Simulation summary

We ran DFT (r2SCAN) on Zn3S2Te (space group I-4m2) (uniaxially strained by -1.5% along [001]) and found that its average lattice thermal conductivity at 300 K is 12.14 W/(m·K), its lattice thermal conductivity perpendicular to the c axis at 300 K is 13.92 W/(m·K) and its mean phonon thermal conductivity κ_ph at 300 K, excluding phonon-isotope scattering is 12.79 W/(m·K). We ran rVV10 on Al4S4TeSe (space group Cm) (under biaxial strain of -4.5% in the (100) plane) and found that its strain-induced change in total energy is 43.01 meV per atom and its mean in-plane stress σ_∥ (positive = tensile) is -6.755 GPa.